Compound	Space group	Case	Functional	Enthalpy of solution of Zr [eV]	ΔH_sol(Zr) at saturation [eV]	Zr impurity relaxation volume Ω_rel [Å^3]
Ti5Al2N3	R-3m	dilute-limit Zr incorporation	r2SCAN meta-GGA	-0.32	0.52	5.6
Ti6CN	P-31c	dilute Zr solute	r2SCAN meta-GGA	0.39	0.41	5.4
GaTi4N2	Cmcm	dilute-limit Zr incorporation	r2SCAN meta-GGA	-0.96	-0.28	5.5
CoHf3	Cmcm	dilute-limit Zr incorporation	r2SCAN meta-GGA	0.04	0.09	1.0